DFT results

* Pca2_1 ZrO2 (111) slab in vacuum (6 cation layers), polar axis c, with 1 × (OH⁻ added on the positive face and H⁺ added on the negative face), doped with 1 Al for Zr and 1 interstitial H per 46 Å² cell, dopants in the outermost cation layer at the polarization's negative face: r²SCAN on r²SCAN+rVV10 geometries (remark: not checked against measurements; includes a lasting rearrangement of the host) solution energy (taking up corundum and H2O and giving off monoclinic ZrO2) -0.156 eV per Al